Q: What does PBEsol0 give for a freestanding sheet of GeSSe (P3m1) (number of layers: 2) (remark: doubtful: the step to a band edge, which was taken from another method's bands, may not hold here)?
A: The computed band gap is 1.13 eV.